| Compound | Theory | High-frequency relative permittivity in the thickness direction at mid-thickness of a thin slab |
|---|---|---|
| clean rutile GeO2(110) surface | r²SCAN on r²SCAN+rVV10 geometries | 3.9 |